First-principles data

At the DD-r²SCAN level, the Zn_Cu–Zn_Cu center in Cu₂O (Pn-3m) (in its lowest form at each charge) (remark: not checked against measurements) shows a relaxation volume (charge 0) of 3.8 Å³, a slope of the formation energy with tensile biaxial strain in the (001) plane (charge 0, minimum over orientations) of -39 meV/%, a slope of the formation energy with tensile biaxial strain in the (001) plane (charge 0, maximum over orientations) of 8 meV/%, a slope of the formation energy with tensile strain under uniaxial stress along [110] (charge 0, minimum over orientations) of -32 meV/% and a slope of the formation energy with tensile strain under uniaxial stress along [110] (charge 0, maximum over orientations) of 10 meV/%.